{"formula": "tetragonal WSi2", "sg": "I4/mmm", "case": "r2SCAN structure", "xc": "PBEsol + Boltzmann transport with a constant mean free path", "remark": "the same calculation in r2SCAN missed its lab check", "initial slope dρ_H/dB of the ordinary Hall resistivity for B ∥ a at 295 K (negative if electron-like) [×10⁻¹⁰ m³/C]": -10.7, "initial slope dρ_H/dB of the ordinary Hall resistivity at 295 K for B ∥ c (negative if electron-like) [×10⁻¹⁰ m³/C]": 29.6, "low-field ordinary Hall constant at 295 K, averaged over field directions (positive if hole-like) [×10⁻¹⁰ m³/C]": 2.74}
{"formula": "CaCuBi", "sg": "P63/mmc, no. 194", "case": "relaxed using the r2SCAN functional", "xc": "r2SCAN + Boltzmann transport with a constant mean free path", "remark": "this method missed its lab check; without dispersion, so weakly bound layers or chains may lie too far apart; its Fermi surface is small, so slight doping could change this greatly; it has a gap, or nearly one, in some functional, so may be no metal; the mean Hall coefficient's sign depends on the scattering that is assumed; the bands' parts of the mean Hall coefficient nearly cancel, so unequal scattering could change even its sign; so anisotropic that a polycrystal's value can lie far from the mean", "initial slope dρ_H/dB of the ordinary Hall resistivity for B ∥ a at 295 K (negative if electron-like) [×10⁻¹⁰ m³/C]": -224, "initial slope dρ_H/dB of the ordinary Hall resistivity at 295 K for B ∥ c (negative if electron-like) [×10⁻¹⁰ m³/C]": 345, "low-field ordinary Hall constant at 295 K, averaged over field directions (positive if hole-like) [×10⁻¹⁰ m³/C]": -34.4}
{"formula": "CaZn2Al2", "sg": "I4/mmm, no. 139", "case": "relaxed using the r2SCAN functional", "xc": "PBEsol + Boltzmann transport with a constant mean free path", "remark": "the same calculation in r2SCAN missed its lab check", "initial slope dρ_H/dB of the ordinary Hall resistivity for B ∥ a at 295 K (negative if electron-like) [×10⁻¹⁰ m³/C]": 1.08, "initial slope dρ_H/dB of the ordinary Hall resistivity at 295 K for B ∥ c (negative if electron-like) [×10⁻¹⁰ m³/C]": 2.48, "low-field ordinary Hall constant at 295 K, averaged over field directions (positive if hole-like) [×10⁻¹⁰ m³/C]": 1.55}
{"formula": "Al3Ir", "sg": "P63/mmc, no. 194", "case": "relaxed using the r2SCAN functional", "xc": "r2SCAN + Boltzmann transport with a constant mean free path", "remark": "this method missed its lab check; a component's sign depends on the scattering that is assumed; the bands' parts of the mean Hall coefficient nearly cancel, so unequal scattering could change even its sign", "initial slope dρ_H/dB of the ordinary Hall resistivity for B ∥ a at 295 K (negative if electron-like) [×10⁻¹⁰ m³/C]": -2.28, "initial slope dρ_H/dB of the ordinary Hall resistivity at 295 K for B ∥ c (negative if electron-like) [×10⁻¹⁰ m³/C]": 10.7, "low-field ordinary Hall constant at 295 K, averaged over field directions (positive if hole-like) [×10⁻¹⁰ m³/C]": 2.06}
{"formula": "marcasite-type CoSb2", "case": "r2SCAN cell and atomic positions, with b > a > c", "xc": "PBEsol + Boltzmann transport with a constant mean free path", "remark": "the same calculation in r2SCAN missed its lab check; a component's sign depends on the scattering that is assumed; so anisotropic that a polycrystal's value can lie far from the mean", "initial slope dρ_H/dB of the ordinary Hall resistivity for B ∥ a at 295 K (negative if electron-like) [×10⁻¹⁰ m³/C]": 1.03, "ordinary low-field Hall coefficient RH for B ∥ b at 295 K (negative for electrons) [×10⁻¹⁰ m³/C]": 1.02, "initial slope dρ_H/dB of the ordinary Hall resistivity at 295 K for B ∥ c (negative if electron-like) [×10⁻¹⁰ m³/C]": 19.0, "low-field ordinary Hall constant at 295 K, averaged over field directions (positive if hole-like) [×10⁻¹⁰ m³/C]": 7.01}
{"formula": "BaZn2Sn2", "sg": "P4/nmm", "case": "r2SCAN structure", "xc": "PBEsol + Boltzmann transport with a constant relaxation time", "remark": "the same calculation in r2SCAN missed its lab check on Hall coefficients for a constant mean free path; may not be converged; so anisotropic that a polycrystal's value can lie far from the mean", "initial slope dρ_H/dB of the ordinary Hall resistivity for B ∥ a at 295 K (negative if electron-like) [×10⁻¹⁰ m³/C]": 2.82, "initial slope dρ_H/dB of the ordinary Hall resistivity at 295 K for B ∥ c (negative if electron-like) [×10⁻¹⁰ m³/C]": 1.06, "low-field ordinary Hall constant at 295 K, averaged over field directions (positive if hole-like) [×10⁻¹⁰ m³/C]": 2.23}
{"formula": "C15 LaRh2", "case": "relaxed using the r2SCAN functional", "xc": "r2SCAN + Boltzmann transport with a constant relaxation time", "remark": "this method missed its lab check on Hall coefficients for a constant mean free path", "ordinary RH (295 K, B → 0) [×10⁻¹⁰ m³/C]": 2.40}
{"formula": "hexagonal Laves phase WBe2", "case": "relaxed using the r2SCAN functional", "xc": "PBEsol + Boltzmann transport with a constant mean free path", "remark": "the same calculation in r2SCAN missed its lab check; the mean Hall coefficient's sign depends on the scattering that is assumed", "initial slope dρ_H/dB of the ordinary Hall resistivity for B ∥ a at 295 K (negative if electron-like) [×10⁻¹⁰ m³/C]": 2.66, "initial slope dρ_H/dB of the ordinary Hall resistivity at 295 K for B ∥ c (negative if electron-like) [×10⁻¹⁰ m³/C]": 4.62, "low-field ordinary Hall constant at 295 K, averaged over field directions (positive if hole-like) [×10⁻¹⁰ m³/C]": 3.31}